DFT results

formula  symmetry  system  functional  result
Ti3NiAl2C  Fd-3m  interstitial H  r2SCAN  interstitial hydrogen binding energy 0.68 eV; ΔV_rel(H_i) -0.4 Å³; change in total magnetization of the cell upon insertion of one H atom 0.00 μB
mixed-valence perovskite CsAuI3  -  -  r2SCAN+rVV10  heat of formation -0.8 eV atom⁻¹